Compound; Space group; Case; Method; Lowest optical phonon at the zone centre (negative if imaginary) [cm⁻¹]
Al3Co; Pm-3m; -1.2% uniaxial strain along [111]; GGA-PBEsol; 145.8
YSc2N3; Immm; -; GGA-PBE; 112.5
SnHfTe2Se2; C2; -; GGA-PBE; 20.85
Pb3Ti2SiO9; P4/mmm; -; MACE-MPA-0 (machine-learned potential); -332.2
Sr3CaSe4; Cmmm; -; PET-OMAD-S+D3(BJ) (machine-learned potential); 66.12
GePt3S4; Pmmm; -; PET-OMAD-S (machine-learned potential); -100.7
thallium bismuth selenide; R-3m; +2% biaxial strain in the (0001) plane; GGA-PBEsol; 45.74
Pb2Ge2Se2TeS; P4/mmm; -; PET-MAD-S 1.6 (machine-learned potential); -150.7
PtInSn; F-43m; -; PET-MAD-S 1.6 (machine-learned potential); 129.3
BiLi3O4; Pmn2_1; -; GGA-PBE; 66.77
ZrSiC2; R3m; -; r²SCAN; 144.1
GeSb2S4; R3m; -; rVV10; 40.50